Simulation summary

r2SCAN gives LaMg4Zn2 (space group Cmmm) a plasma frequency of 4.92 eV, a rms Fermi velocity of 6.23 ×10⁵ m/s, a resistivity times mean free path of 13.8 ×10⁻¹⁶ Ω m², a lowest plasma frequency of 4.21 eV, a highest plasma frequency of 5.59 eV and a resistivity times mean free path along best axis of 10.4 ×10⁻¹⁶ Ω m².
r2SCAN predicts that La₂YAlC (space group P4/mmm, no. 123) has a plasma frequency of 1.56 eV, a rms Fermi velocity of 2.45 ×10⁵ m/s, a resistivity times mean free path of 54.9 ×10⁻¹⁶ Ω m², a lowest plasma frequency of 1.49 eV, a highest plasma frequency of 1.60 eV and a resistivity times mean free path along best axis of 54.2 ×10⁻¹⁶ Ω m².
r2SCAN gives Mg₈Pd₂In (space group C2/m, no. 12) a plasma frequency of 5.11 eV, a rms Fermi velocity of 8.44 ×10⁵ m/s, a resistivity times mean free path of 17.0 ×10⁻¹⁶ Ω m², a lowest plasma frequency of 4.18 eV, a highest plasma frequency of 5.76 eV and a resistivity times mean free path along best axis of 13.8 ×10⁻¹⁶ Ω m².
r2SCAN predicts that TiZnAl (space group Imma, no. 74) has a plasma frequency of 2.85 eV, a rms Fermi velocity of 3.25 ×10⁵ m/s, a resistivity times mean free path of 21.2 ×10⁻¹⁶ Ω m², a lowest plasma frequency of 2.73 eV, a highest plasma frequency of 2.95 eV and a resistivity times mean free path along best axis of 18.4 ×10⁻¹⁶ Ω m².